Computed values

## gallium indium nitride (GaIn3N4) (P-43m)
GGA-PBE results
calculated band gap: 0.0 eV

## In4O4SeS (P-6m2), biaxial ε_∥ = -0.5%, (0001) plane
PBE0 results
calculated band gap: 0.6 eV